Calculated properties

PBEsol run on Ga2STe2 [Imm2, no. 44], at p = 4 GPa (remark: doubtful) finished: mean high-frequency relative permittivity = 10.96, long-wavelength index of refraction (isotropic average) = 3.310
mBJ run on K2Li4PSb [Pmm2, no. 25] (remark: doubtful) finished: hole eff. mass (directional harmonic avg.) = 0.526 mₑ
WC run on Zn2PbO4 [Cmmm], on the lattice of Zn2SnO4 (remark: doubtful: the gap is so narrow that the bands may be crossed or inverted) finished: calculated smallest valence-to-conduction band gap at the same k-point = 0.234 eV
PBEsol run on Mg2NbZn3 [P4/mmm, no. 123] finished: V/N = 16 Å³ per atom